Calculated properties

HSE06 gives TiV$_{4}$MoO$_{9}$ in P3, trigonal a calculated minimum vertical gap between the valence and conduction bands of 1.52 eV and a calculated density of 5.26 g/cm³.
r²SCAN predicts that ScZr$_{2}$N$_{3}$ in Pnma, orthorhombic has a ΔE$_{f}$ of -2.05 eV/atom.